interface of GaP<sub>0.3125</sub>As<sub>0.6875</sub> with gallium arsenide, coherently strained to (001)-oriented GaAs by HSE06 with spin–orbit coupling → electron barrier from the first layer into the second -0.163 eV, hole barrier from the first layer into the second -0.0823 eV, computed first layer's gap 1.55 eV, computed second layer's gap 1.30 eV
interface of germanium with cadmium sulfide, coherently strained to (110)-oriented MgS<sub>0.6875</sub>Se<sub>0.3125</sub> by HSE06 with spin–orbit coupling (remark: this method failed a lab check: barrier for electrons) → electron barrier from the first layer into the second -0.243 eV; vs observed: the interface of Ge with CdS: conduction band offset 0 eV (in size, amorphous Ge on cleaved CdS, photoemission)
interface of In<sub>0.0625</sub>Al<sub>0.3125</sub>Ga<sub>0.625</sub>As with Ga<sub>0.6875</sub>In<sub>0.3125</sub>As, coherently strained to (001)-oriented In<sub>0.375</sub>Al<sub>0.625</sub>As by HSE06 with spin–orbit coupling → electron barrier from the first layer into the second -0.453 eV, hole barrier from the first layer into the second -0.104 eV, computed first layer's gap 1.28 eV, computed second layer's gap 0.719 eV
interface of InP<sub>0.375</sub>As<sub>0.625</sub> with InP<sub>0.0625</sub>As<sub>0.9375</sub>, coherently strained to (001)-oriented InAs<sub>0.25</sub>P<sub>0.75</sub> by HSE06 with spin–orbit coupling → electron barrier from the first layer into the second -0.141 eV, hole barrier from the first layer into the second -0.166 eV, computed first layer's gap 0.688 eV, computed second layer's gap 0.381 eV